First-principles data

- Sr3Ga3NbSi2O14 (SNGS) (space group No. 150): DD-r2SCANH with spin-orbit coupling calculated band gap 6.96 eV
- Cs2CdGeTe4 (space group No. 121): HSE calculated band gap 1.42 eV
- ZnAlON (space group Pca21): DD-r2SCANH with spin-orbit coupling calculated band gap 4.68 eV
- Ag2AlBS4 (space group No. 82): HSE calculated band gap 3.28 eV
- CuZn2AlTe4 (copper zinc aluminum telluride) (space group No. 121): HSE calculated band gap 2.26 eV
- SrIn2O4 (space group Pnma): DD-r2SCANH with spin-orbit coupling calculated band gap 4.57 eV; vs measured: band gap = 3.6 eV (tunnel structure)
- Al2GeTe (space group No. 122): an optimally tuned hybrid with spin-orbit coupling calculated band gap 1.59 eV
- K3B6O10Cl (KBOC) (space group No. 160): r2SCANh calculated band gap 6.89 eV
- Ca2BiScO6 (calcium bismuth scandium oxide) (space group No. 14): r2SCAN+rVV10 calculated band gap 2.74 eV
- Sr3SbBO3 (space group No. 194): HSE calculated band gap 2.93 eV
- BaNdGaO4 (barium neodymium gallium oxide) (space group No. 107): r²SCAN (remark: 4f levels left out) calculated band gap 3.69 eV
- MgCd2ZnTe4 (space group I-4): r2SCAN+rVV10 calculated band gap 1.71 eV